Calculated properties

Calculations on tetragonal Al2SnSe (I-42d, No. 122) with DFT-r2SCAN yield a calculated energy gap of 1.4 eV.

Calculations on trigonal arsenic sulfoiodide (P3m1, No. 156) (same cell size and shape as SbSI) with HSE06+D3 yield a calculated energy gap of 1.9 eV.

With r2SCAN+SOC, we obtain for trigonal Li3O (P-31m, No. 162) a calculated energy gap of 0.0 eV.

With DD-r2SCANH, we obtain for rhombohedral strontium nitride fluoride (R-3m, No. 166) a calculated energy gap of 3.4 eV.

With DFT-PBEsol, we obtain for cubic ZrRu2Si (Fm-3m, No. 225) (uniaxial strain ε = -2% along [001]) (remark: doubtful: the gap is so narrow that the bands may be crossed or inverted) a calculated energy gap of 0.1 eV.

Calculations on In3GaTe2Se2 (Cm) with GW (G₀W₀@HSE06) yield a calculated energy gap of 1.3 eV.

With SCAN, we obtain for cubic LiPdP (F-43m, No. 216) (same cell size and shape as CuPdP) a calculated energy gap of 0.0 eV.

Calculations on orthorhombic Ba4Pt2ZnCuSb4 (Imm2, No. 44) (uniaxial strain ε = -1% along [001]) with DFT-HSE06 yield a calculated energy gap of 0.0 eV.

Calculations on rhombohedral Pb4CdTe5 (R-3m, No. 166) with B1WC yield a calculated energy gap of 1.0 eV.

Calculations on tetragonal AuAlTe2 (I-42d, No. 122) with DFT-HSE06 yield a calculated energy gap of 1.1 eV.

With DFT-HSE06, we obtain for tetragonal SnCd4Se5 (I-4, No. 82) a calculated energy gap of 1.9 eV.

With HSE06+D3(BJ), we obtain for trigonal selenium (P3_121, No. 152) (strained +0.75% in shear between [11-20] and [0001]) a calculated energy gap of 1.1 eV. In experiments on unstrained Se (hexagonal (grey, metallic), P3121), the band gap is 1.79 eV (300 K).

With HSEsol, we obtain for CsCl-type titanium aluminide a calculated energy gap of 0.0 eV. In the lab, TiAl (phase not stated) shows a band gap of 0 eV (metallic, no gap).

Calculations on Mo2SSe2Te (Pm) (+1% biaxial strain in the (001) plane) with DFT (LDA) yield a calculated energy gap of 0.6 eV.

Calculations on monoclinic RbCsI2Se6 (Pm, No. 6) with WC yield a calculated energy gap of 0.2 eV.

Calculations on InGaY4Sb6 (Cm) with DFT-HSE06 yield a calculated energy gap of 0.0 eV.

Calculations on rhombohedral InAl4P4As (R3m, No. 160) with TASK yield a calculated energy gap of 2.1 eV.

With r2SCAN+D3(BJ)-ATM, we obtain for monoclinic Sc2InAl3N6 (Pm, No. 6) a calculated energy gap of 1.9 eV.

Calculations on monoclinic Sr2MgAlIn2 (Cm, No. 8) (uniaxial ε_[010] = +2.25%, ε_⊥ = 0) with DFT-r2SCAN yield a calculated energy gap of 0.0 eV.

With RS-DDH, we obtain for CsRbCa2P2 (P4mm) a calculated energy gap of 2.5 eV.

Calculations on rhombohedral Cu3NbSe3Te (R3m, No. 160) with HISS yield a calculated energy gap of 2.1 eV.

With TM, we obtain for rhombohedral Al2B5N6P (R3m, No. 160) ((0001) biaxial strain, ε_∥ = +3%, ε_⊥ = 0) (remark: doubtful: the gap is so narrow that the bands may be crossed or inverted) a calculated energy gap of 0.1 eV.

With DFT-HSE06, we obtain for monoclinic Ba3Pd3Zn3GaSi2 (Cm, No. 8) a calculated energy gap of 0.0 eV.

Calculations on tetragonal LiY2AuO2Te2 (P-4m2, No. 115) (uniaxial ε_[100] = +2.4%, ε_⊥ = 0) with DFT-HSE06 yield a calculated energy gap of 1.3 eV.